Calculations on BaCuBiAs (1 0 0) [P4/nmm] (8.7 Å thick) with r2SCAN (remark: doubtful: it includes the strain energy of another functional's geometry) yield a surface formation energy of 0.45 J/m^2.
With r2SCAN+D3(BJ)-ATM, we obtain for neutral antisite Ga on the Y sublattice (Ga<sub>Y</sub>) in Y<sub>4</sub>PdGa<sub>12</sub> [Im-3m] (supercell size: 34 atoms) a N(E) within ~0.4 eV of E<sub>F</sub> of 0.285 states/eV per atom.
Calculations on CaPbS<sub>2</sub> [P4/mmm] with r2SCAN yield an average volume per atom of 25.1 Å³/atom.
With optB86b-vdW, we obtain for the (11-20) surface of Ti [R-3m] (7.2 Å film) a N(E) within ~0.2 eV of E<sub>F</sub> of 1.514 states/eV per atom.
Calculations on a neutral Mg vacancy (6-fold site) in BaMg2 [P63/mmc] (36-atom cell) with r2SCAN yield a N(E) within ~0.4 eV of E<sub>F</sub> of 0.790 states/eV per atom.
With BLYP, we obtain for TaIr<sub>8</sub> (1 1 0) [I4/mmm] (11.6 Å thick) a N(E) within ~0.2 eV of E<sub>F</sub> of 1.174 states/eV per atom.
Calculations on neutral antisite In on the Cu sublattice (In<sub>Cu</sub>) in TiPdCuIn [F-43m] (32-atom cell, μ<sub>i</sub> = μ<sub>i</sub>(pure element)) with PET-OMAD-S (machine-learned potential) yield an energy of formation of 0.88 eV.
With r2SCAN, we obtain for Mo-site Pb (Pb<sub>Mo</sub>) in β-MoGe<sub>2</sub> [I4/mmm] (1 in every 9 substituted) an energy of substitution of 5.14 eV.